DFT results

monoclinic Tl2OHCl (P21/m, #11)
functional: r2SCAN+rVV10
m_h* along a: 1.5 m_0
hole effective mass along the b axis: 2.3 m_0
effective mass of holes along c*: 2.3 m_0